First-principles data

gas-phase reaction WBr5 → WBr4 + Br
functional: a collision-limit estimate on CCSD(T)//PBE0-D3(BJ)
remark: not checked against measurements; spin-orbit coupling is treated only roughly
log10 of the upper-bound first-order rate constant (s⁻¹) in the high-pressure limit at 200 °C: -4.7
log10 of the upper-bound first-order rate constant (s⁻¹) in the high-pressure limit at 300 °C: -1.1
log10 of the upper-bound first-order rate constant (s⁻¹) in the high-pressure limit at 400 °C: 1.5